Calculated properties

BEEF-vdW on rescaled rev-vdW-DF2 geometries gives ruthenium replacing one molybdenum atom 0.1 Å below the tetragonal MoSi₂(110) surface terminated by molybdenum and silicon (remark: the same calculation in rev-vdW-DF2 missed its lab check on pure metals) a substitutional energy of Ru at the Mo site (μ_Ru and μ_Mo from the pure solids) of -1.08 eV and an energy of the impurity at this site relative to the same kind of site 4.6 Å deep (negative means more stable here) of -1.45 eV.